{"formula": "ZrTi2Se6", "case": "sheet", "xc": "DFT (PBEsol)", "vacuum work function [eV]": 5.45}
{"formula": "M-yttrium tantalate", "case": "calcium incorporated on the yttrium sublattice, 1 in 4", "xc": "r2SCAN+rVV10", "net μ_spin per cell [μ_B]": 0.935, "maximum site-projected spin moment [μ_B]": 0.120}
{"formula": "rhombohedral PbCdSeTe", "sg": "R3m", "case": "bromine incorporated on the tellurium sublattice, 1 in 7", "xc": "DFT (PBE)", "length of lattice vector a [Å]": 4.381, "cell length c [Å]": 21.16, "mean dopant–neighbour distance over the 6 closest atoms [Å]": 3.249, "relative change in volume per atom [%]": 0.266}
{"formula": "(010)-oriented orthorhombic AuCuSb surface", "sg": "Pmm2", "case": "10.5 Å film", "xc": "r2SCAN+SOC", "mean density of states in a window of roughly ±0.2 eV centred on EF [states/eV per atom]": 0.342}
{"formula": "hexagonal ZrNbN2", "sg": "P-6m2", "case": "oxygen incorporated on the nitrogen sublattice, 1 in 18", "xc": "DFT (PBE)", "length of lattice vector a [Å]": 3.068, "cell length c [Å]": 5.590, "mean dopant–neighbour distance over the 6 closest atoms [Å]": 2.298, "relative change in volume per atom [%]": 0.181}
{"formula": "(11-20)-oriented trigonal silver subfluoride surface", "sg": "P-3m1", "case": "7.2 Å film", "xc": "DFT-LDA", "vacuum work function [eV]": 4.71}
{"formula": "(10-10)-oriented cinnabar-type cadmium telluride surface", "case": "9.1 Å film", "xc": "PBE+D3", "EA [eV]": 4.18, "experiment": "CdTe (zinc blende, F-43m): electron affinity 4.28 eV (300 K)"}
{"formula": "(100)-oriented α-cadmium sulfate surface", "sg": "Pmn2_1", "case": "9.9 Å film", "xc": "PBE+D3(BJ)", "ionization energy [eV]": 7.33}
{"formula": "(010)-oriented orthorhombic Ti2VCN2 surface", "sg": "Immm", "case": "4.2 Å film", "xc": "PET-OMat-S (machine-learned potential)", "surface energy σ [J m-2]": 1.28}
{"formula": "monoclinic InGaSSe", "sg": "Cm", "case": "isolated sheet, 1 layer", "xc": "vdW-DF2", "remark": "doubtful", "EA [eV]": 4.39}
{"formula": "(010)-oriented orthorhombic W3Ag2 surface", "sg": "Fmmm", "case": "4.4 Å film", "xc": "DFT (PBEsol)", "vacuum work function [eV]": 4.53}
{"formula": "orthorhombic GeSeS", "sg": "Ima2", "xc": "PET-OMAD-S (machine-learned potential)", "remark": "doubtful: it includes the strain energy of another functional's geometry", "formation energy [eV per atom]": -0.24}
{"formula": "(10-11)-oriented corundum-type titanium(III) oxide surface", "sg": "R-3c", "case": "6.3 Å film", "xc": "MACE-MPA-0 (machine-learned potential)", "surface energy σ [J m-2]": 1.26}
{"formula": "Ba3CaF4Cl4", "sg": "I4mm", "case": "neutral Ba vacancy (site 1 of 2), 24-atom cell", "xc": "r2SCANh+D4", "calculated energy of the lowest unoccupied state relative to the highest occupied state [eV]": 3.316}
{"formula": "monoclinic CaY2Se4", "sg": "P2/m", "xc": "HSE06@PBE", "calculated electronic band gap [eV]": 2.06}
{"formula": "(010)-oriented orthorhombic ordered Sn0.5Si0.5O2 surface", "sg": "Cmmm", "case": "12.9 Å film", "xc": "DFT (PBE)", "EA [eV]": 5.71}
{"formula": "Al2PAs", "sg": "P-4m2", "case": "neutral As vacancy, 32-atom cell, from the pure elements", "xc": "DFT-LDA", "remark": "doubtful: it includes the strain energy of another functional's geometry", "E_form [eV]": 3.98}
{"formula": "rhombohedral ordered InP0.25As0.75", "sg": "R3m", "case": "neutral vacant indium site (site 4 of 4), 32-atom cell", "xc": "DFT (r2SCAN)", "avg. 1NN radial relaxation around the defect (+ outward, − inward) [Å]": -0.240, "maximum host-atom displacement Δr_max [Å]": 0.330}
{"formula": "InBi", "case": "(100) film, about 7 Å thick, with Sb for the outermost Bi", "xc": "optB88-vdW", "vacuum work function [eV]": 4.34}
{"formula": "rhombohedral ordered Sc0.5Al0.5N", "sg": "R-3m", "case": "neutral antisite nitrogen on the aluminum sublattice, 28-atom cell", "xc": "DFT (PBEsol)", "avg. 1NN radial relaxation around the defect (+ outward, − inward) [Å]": 0.113, "maximum host-atom displacement Δr_max [Å]": 0.231}
{"formula": "BaMoAs2O8", "sg": "C2/m", "xc": "DFT (PBE)", "magnetization M [μ_B/atom]": 0.17}
{"formula": "monoclinic GeSiN2O", "sg": "P2_1", "case": "neutral vacant silicon site, 30-atom cell", "xc": "HSE06@PBE", "calculated largest energy gap near the Fermi level [eV]": 2.687, "calculated energy of the lowest unoccupied state relative to the highest occupied state [eV]": 1.409, "net μ_spin per cell [μ_B]": 4, "maximum site-projected spin moment [μ_B]": 0.420}
{"formula": "YCBr", "case": "isolated sheet", "xc": "DFT (PBE)", "mean density of states in a window of roughly ±0.4 eV centred on EF [states/eV per atom]": 0.244}
{"formula": "smithsonite (ZnCO3)", "sg": "R-3c", "case": "Sb substituting for Zn, 1 in 6", "xc": "DFT (PBE)", "length of lattice vector a [Å]": 4.771, "cell length c [Å]": 16.11, "mean dopant–neighbour distance over the 6 closest atoms [Å]": 2.470, "relative change in volume per atom [%]": 8.149}